First-principles data

GeSb2Se2Te2, two-dimensional structure, uniaxial Δa/a0 = +1.5%, with a the shortest lattice vector by HSE06 (remark: doubtful: the step to a band edge, which was taken from another method's bands, may not hold here) => ionization potential 5.84 eV
α-alane (aluminum hydride), uniaxial strain ε = +1% along [0001] by LDA => energy relative to the unstrained cell 0.281 meV/atom, uniaxial stress, positive in tension 1.158 GPa
CsNaHI (P4mm, tetragonal) by WC => mean electron mass 0.41 electron masses
SnSb (tin antimonide) (P4/mmm, tetragonal), uniaxial strain ε = -0.75% along [110] by PBE (remark: doubtful) => mean Fermi velocity 11.39 10⁵ m/s